* Ta-Co-Ru compound Ta<sub>3</sub>CoRu<sub>2</sub> in Cmmm: r²SCAN formation energy per atom -0.30 eV/atom
* Sc5Ge3 in I4/mcm: r²SCAN formation energy per atom -0.83 eV/atom
* Ba-Ag-In compound Ba<sub>12</sub>Ag<sub>6</sub>In in Im-3: r²SCAN formation energy per atom -0.22 eV/atom
* La-Rh-Cu-Sn compound La<sub>2</sub>RhCu<sub>3</sub>Sn<sub>4</sub> in P-4m2: r²SCAN formation energy per atom -0.55 eV/atom
* K5Ti2F12 in P1: r2SCAN+U formation energy per atom -3.40 eV/atom
* sodium copper vanadium selenide (NaCu<sub>2</sub>VSe<sub>4</sub>) in P-42m: r2SCAN+rVV10 formation energy per atom -0.69 eV/atom
* nickel manganese silicide (Ni<sub>2</sub>MnSi) in P4/mmm: r²SCAN formation energy per atom -0.40 eV/atom
* Sc3Hf4Zr in Pmm2: r²SCAN formation energy per atom 0.05 eV/atom
* Ba2Ga3Al4Sn in P-4m2: r²SCAN formation energy per atom -0.40 eV/atom
* Sc<sub>4</sub>SnSbN in Cmcm: r²SCAN formation energy per atom -1.22 eV/atom
* La<sub>3</sub>Fe<sub>2</sub>Ge<sub>2</sub>N<sub>3</sub> in I4/mmm: r²SCAN formation energy per atom -0.97 eV/atom
* RhAu3Zn4 in P4/mmm: r²SCAN formation energy per atom -0.30 eV/atom
* CaYTeSe in R3m: r2SCAN+rVV10 formation energy per atom -1.93 eV/atom
* cobalt(II) niobate (CoNb<sub>2</sub>O<sub>6</sub>) in P4<sub>2</sub>/mnm: r2SCAN+U formation energy per atom -2.64 eV/atom
* Ca-Ni-Sn compound CaNiSn<sub>2</sub> in Cmcm: r²SCAN formation energy per atom -0.48 eV/atom
* Cs<sub>2</sub>NbI<sub>4</sub>Cl<sub>2</sub> in I4/mmm: r2SCAN+rVV10 formation energy per atom -1.46 eV/atom
* cerium rhodium germanide (CeRh<sub>2</sub>Ge<sub>2</sub>) in I4/mmm: r²SCAN formation energy per atom -0.93 eV/atom
* gadolinium molybdenum carbide (GdMo<sub>4</sub>C<sub>4</sub>) in I4/m: r²SCAN formation energy per atom -0.26 eV/atom
* barium platinum antimonide (BaPt<sub>2</sub>Sb<sub>2</sub>) in C2/m: r²SCAN formation energy per atom -0.90 eV/atom
* protactinium americium oxide (PaAmO<sub>4</sub>) in P4/mmm: r²SCAN formation energy per atom -3.77 eV/atom
* Co-Ni compound CoNi<sub>5</sub> in C2/m: r²SCAN formation energy per atom 0.00 eV/atom
* Ni7Sn in Fm-3m: r²SCAN formation energy per atom 0.01 eV/atom
* potassium copper cobalt chloride (KCuCoCl<sub>5</sub>) in C2/c: r2SCAN+U+rVV10 formation energy per atom -1.20 eV/atom
* calcium cobalt zirconium oxide (Ca<sub>2</sub>CoZrO<sub>6</sub>) in P2<sub>1</sub>/c: r2SCAN+U formation energy per atom -2.77 eV/atom